compound & symmetry & method & formation enthalpy [eV/atom] \\
\hline
Ag16Cd7RuSi8O32 & P1, No. 1 & r²SCAN & -1.4 \\
Ag16MgZn7Si8Se32 & I-4, No. 82 & r2SCANh & -0.5 \\